| Compound | Symmetry | System | Functional | Remark | Result |
|---|---|---|---|---|---|
| tetragonal V5Ge2B (001) | I4/mcm | - | r2SCAN meta-GGA | - | electron work function 3.8 eV |
| alpha-BaZn2As2 | Pnma | - | an independent-particle absorption spectrum (r2SCAN, shifted to HSE06's gap) | - | computed offset of the absorption edge above Eg 0.73 eV; optical anisotropy Δn (589 nm) 0.451; 589 nm refractive index 4.17 |
| trigonal LaTiSbO6 | P312 | - | r2SCAN meta-GGA | - | computed smallest direct gap 3.59 eV |
| tetragonal Al2GeTe | I-42d | - | r2SCAN+rVV10 | without LO-TO splitting | highest Γ-point phonon frequency 390 cm⁻¹ |
| ZrTa2N | P4/nmm | - | r2SCAN, from the optical spectrum | - | Drude plasma frequency 4.65 eV |
| orthorhombic Nb3WSe2S6 | Imm2 | - | r2SCAN, from the optical spectrum | - | Drude plasma frequency 2.46 eV |
| defect chalcopyrite zinc gallium telluride | - | - | Boltzmann equation in r2SCAN | - | lattice thermal conductivity anisotropy ratio κ_max/κ_min at room temperature (BTE, r2SCAN) 1.16; lattice thermal conductivity along the least conductive direction at room temperature (BTE, r2SCAN) 5.43 W/(m·K); mean phonon Γ/ω (r2SCAN, 300 K) 0.8 %; directionally averaged lattice thermal conductivity κL at room temperature from the r2SCAN phonon BTE 5.71 W/(m·K) |
| orthorhombic Mg2MnPd6 (100) | Pnma | - | r2SCAN meta-GGA | - | specific surface energy 1.6 J/m^2 |
| orthorhombic Ca5Bi3O | Cmcm | - | HSE06 hybrid DFT | - | crystal density 5.52 g/cm^3; energy above the convex hull of competing phases 124 meV/atom |
| cryolite-type sodium hexafluorochromate(III) | - | - | r2SCAN meta-GGA | the magnetic order is undecided | maximum atomic magnetic moment μ_max 2.39 μ_B; magnetisation μ0M 0.29 T; E(lowest non-FM order) − E(FM) 0.0 meV per magnetic atom |
| tetragonal strontium yttrium tantalate | I4/m | - | r2SCAN with the gap of HSE06, with independent particles | - | largest principal static electronic refractive index n(0) 1.97; single-oscillator energy E0 9.8 eV |
| cubic Ca5Ir6O18 | Im-3 | - | r2SCAN meta-GGA | - | localised surface plasmon Q factor (−ε1/ε2) for 633 nm light 0.00; reflectivity R(λ = 633 nm) 20 %; average interband ε2 from 800 to 2500 nm 8.3; mean absorption cross section per unit volume of a small sphere in water at wavelengths from 700 to 1350 nm 8.1 μm² per μm³; mean absorption cross section per unit volume of a small sphere in water at wavelengths from 400 to 700 nm 9.5 μm² per μm³ |
| monoclinic LiV(HAsO4)(AsO4) | Pc | - | r2SCAN+U | - | volume 11 Å3/atom |
| hexagonal CaIn2P2 | P63/mmc | - | r2SCAN meta-GGA | - | highest principal lattice thermal conductivity (LTC) at room temperature from an r2SCAN phonon BTE calculation 6.33 W/(m·K) |
| orthorhombic rhodium monoarsenide | Pnma | - | r2SCAN meta-GGA | - | intrinsic London penetration depth from r²SCAN, with any correction for spin-orbit coupling 75 nm; ξ_clean (r²SCAN, incl. spin-orbit coupling correction, if any) 664 nm; λ × mean-squared phonon energy from r2SCAN (SOC correction included, if any) 129 meV²; ω_log 15.3 meV |
| monoclinic BiSc3S6 | P21/m | temperature: 900, bands: hse06, doping: 19 | r2SCAN's bands fitted to HSE06's (with spin-orbit coupling) | - | band gap (+) or band overlap (−) of the band structure used, in HSE06 with SOC 2.00 eV |
| MgBeSi2P4 | I-4 | - | strained cells' levels (r2SCAN, without spin-orbit coupling) | - | hole deformation potential Ξh 2.0 eV |
| Pt4Si | P4/nmm | - | r2SCAN meta-GGA | - | ratio of the two largest principal plasma energies (smaller/larger) 1; α_sol (flat surface) 35 %; visible light transmittance of a film 10 nm thick 26 %; localised surface plasmon Q factor (−ε1/ε2) for 633 nm light 0.46; reflectivity R(λ = 633 nm) 62 %; reflectance difference between polarizations at 633 nm 10 points |
| cubic Ba2ScSbO6 (210) | Fm-3m | - | r2SCAN meta-GGA | - | specific surface energy 1.4 J/m^2 |
| monoclinic AlSbO3 | P21/c | - | HSE06 hybrid DFT | - | computed band gap 3.5 eV |
| orthorhombic InAl2N3 | Cmc21 | - | TASK | - | computed band gap 3.4 eV |
| MgGa2GeN4 | Pmn21 | - | r2SCAN meta-GGA | - | crystal density 5.26 g/cm^3; energy above the convex hull of competing phases 4 meV/atom; cohesive energy of the solid 4.49 eV per atom |
| cubic Cd2Sn3O8 | P4332 | - | r2SCAN, without spin-orbit coupling, at 300 K | - | m*_DOS,e 0.25 mₑ; density of states effective mass of holes mdh 12.56 mₑ |
| Ca6Pd2Ag | P-31m | - | r2SCAN with the coupling to phonons | - | γ (r2SCAN, with SOC correction if any) 16.41 mJ/(mol K²) |
| orthorhombic Zr3Rh3Ga | Cmcm | - | r2SCAN meta-GGA | - | crystal density 8.60 g/cm^3; energy above the convex hull of competing phases 82 meV/atom; cohesive energy of the solid 5.98 eV per atom; total density of states (TDOS) at EF 0.65 per eV per atom |
| orthorhombic Mg2HgS3 | Fdd2 | - | strained cells' stresses (r2SCAN+rVV10) | - | longitudinal modulus used as AMSET input 85 GPa |
| orthorhombic Ag3TeSe4 | Cmmm | wavelength: 633, thickness: 10 | PBEsol, from the optical spectrum | - | Drude plasma frequency 4.78 eV |
| tetragonal CoPt2 | I41/amd | - | r2SCAN, with independent particles | - | thin-film extinction coefficient (k) at λ = 248 nm 2.24; film refractive index at 248 nm 1.29 |
| orthorhombic Ba3Ga3As | Imm2 | - | r2SCAN, from the Fermi surface | - | mean plasma frequency 1.85 eV |
| orthorhombic RbCuHfTe3 | Pnma | - | HSE06 hybrid DFT | - | magnetic moment per atom 0.0 μB/atom |
| rhombohedral Bi2Sn3Te6 | R-3m | - | r2SCAN+rVV10 | without spin-orbit coupling | computed band gap 0.5 eV |
| Rb3AgSi4 | Pmmn | - | r2SCAN meta-GGA | - | crystal density 3.07 g/cm^3; energy above the convex hull of competing phases -19 meV/atom; cohesive energy of the solid 3.09 eV per atom |